1. orthorhombic ScGe2 (010) with a cubic LaMg (110) overlayer: r2SCAN+rVV10 interface separation energy 2.96 J m-2, shortest film–substrate distance 2.68 Å, contact potential difference -1.77 eV
2. tetragonal YPO4 (100) with a trigonal CaMg2N2 (0001) overlayer: r2SCAN+rVV10 interface separation energy 1.05 J m-2, shortest film–substrate distance 2.01 Å, interface dipole Δ -1.80 eV
3. orthorhombic TiSi (001) with an orthorhombic Hf3AlN (001) overlayer: r2SCAN+rVV10 interface separation energy 2.93 J m-2, shortest film–substrate distance 2.47 Å, contact potential difference 0.0394 eV
4. cubic Ge (100) with a tetragonal ZrO2 (001) overlayer: r2SCAN+rVV10 interface separation energy 0.809 J m-2, shortest film–substrate distance 1.93 Å, interface dipole Δ -0.104 eV
5. F-43m GaAs(110) on Pnma Ca2SiO4(100): r2SCAN+rVV10 interface separation energy 0.456 J m-2, shortest film–substrate distance 1.97 Å, interface dipole Δ 1.73 eV
6. orthorhombic YF3 (010) with a cubic BaF2 (110) overlayer: r2SCAN+rVV10 interface separation energy 0.531 J m-2, shortest film–substrate distance 2.23 Å, interface dipole Δ -2.58 eV
7. Pd (111)/TiO2 (001) (anatase type): r2SCAN+rVV10 (remark: this method failed a lab check: a work of adhesion's change between two substrates) work of interfacial separation per unit area 1.35 J m-2, adhesion work (no more than twice the surface energy of the metal) 1.35 J m-2, wetting angle 107 °
8. cubic LiCl (100) with a tetragonal CsAuCl3 (100) overlayer: r2SCAN+rVV10 interface separation energy 0.232 J m-2, shortest film–substrate distance 2.46 Å, interface dipole Δ -0.0480 eV
9. cubic K2PtCl6 (100) with a monoclinic SrSiO3 (10-1) overlayer: r2SCAN+rVV10 interface separation energy 0.563 J m-2, shortest film–substrate distance 2.61 Å, interface dipole Δ 1.34 eV
10. hexagonal NbSi2 (10-11) with a TiSi2 (010) [Cmcm] overlayer: r2SCAN+rVV10 interface separation energy 3.23 J m-2, shortest film–substrate distance 2.36 Å, contact potential difference -0.294 eV
11. hexagonal Si3N4 (0001) with a hexagonal Ru7B3 (0001) overlayer: r2SCAN+rVV10 (remark: this method failed a lab check: work of separation) interface separation energy 3.99 J m-2
12. hexagonal WS2 (0001) with a trigonal B2O3 (01-11) overlayer: r2SCAN+rVV10 interface separation energy 0.253 J m-2, shortest film–substrate distance 2.98 Å, interface dipole Δ -0.0675 eV
13. P42/nmc ZrO2(001) on Pa-3 MgTe2(100): r2SCAN+rVV10 interface separation energy 0.556 J m-2, shortest film–substrate distance 2.06 Å, interface dipole Δ -0.357 eV
14. cubic ZnS (110) with a fcc Pb (100) overlayer, coincidence cell 2: r2SCAN+rVV10 (remark: this method failed a lab check: work of separation) interface separation energy 0.363 J m-2
15. cubic ScAl3 (111) with a CaCu5-type YCo5 (0001) overlayer: r2SCAN+rVV10 interface separation energy 4.25 J m-2, shortest film–substrate distance 2.45 Å, contact potential difference 0.0311 eV
16. orthorhombic Ta3N5 (110) with a tetragonal Cu2ZnGeS4 (001) overlayer: r2SCAN+rVV10 interface separation energy 0.811 J m-2, shortest film–substrate distance 1.98 Å, interface dipole Δ 0.356 eV